DFT results

K$_2$ScInO$_4$ (P2/m) | r²SCANh | computed band gap: 4.4 eV